compound	symmetry	case	method	remark	result
Si2SbAsTe5	P3m1	P3m1 order with 10% unlike pairs	MACE-MPA-0 (machine-learned potential)	doubtful: it includes the strain energy of another functional's geometry	energy relative to the P3m1 ordering with 20% unlike pairs 4.341 meV/atom
Cr2Sm3P3	Cmcm	-	GGA-PBE	-	cell length a 3.986 angstrom; lattice constant b 11.36 angstrom; c-axis length 13.80 angstrom
NbVO4	Cmmm	pressurized to 4 GPa	GGA-PBEsol	-	cell length a 6.535 angstrom; lattice constant b 6.621 angstrom; c-axis length 2.937 angstrom; density 5.432 g/cm^3; mean NN distance 1.957 angstrom
TiMnO2Br2	Pmm2	-1% isotropic strain within the (001) plane	rev-vdW-DF2	-	longest O bond length in the first coordination shell 2.095 angstrom; out-of-plane strain normal to (001) 0.841 %